Calculated properties

We ran r2SCAN+rVV10 on plumboselite (Pb$_3$O$_2$(SeO$_3$)) and found that its vibrational free energy (50 K) is 49 meV/atom, its vibrational free energy (100 K) is 44 meV/atom, its vibrational free energy (200 K) is 26 meV/atom, its vibrational free energy (298 K) is -1 meV/atom, its vibrational free energy (600 K) is -124 meV/atom and its vibrational free energy (1000 K) is -343 meV/atom.